Computed values

Calculations on $\mathrm{Cl_{S}}$ (site 2 of 3) in Pb$_2$SSe in No. 6 (1 in 6) with vdW-DF (remark: doubtful: it includes the strain energy of another functional's geometry) yield a substitution energy of -0.4 eV. Calculations on Mg substituting for Ca in CaHfN2 in R-3m (1 in 16) with LDA (remark: doubtful: it includes the strain energy of another functional's geometry) yield a substitution energy of 1.1 eV. Calculations on $\mathrm{Au_{Hg}}$ in HgZn$_2$S$_2$Se in No. 156 (1 in 4) with PBEsol yield a substitution energy of 1.0 eV. With PET-MAD-S 1.6+D3(BJ) (machine-learned potential), we obtain for $\mathrm{Al_{In}}$ in Y$_2$ScInN$_4$ in No. 160 (1 in 4) a substitution energy of -1.7 eV.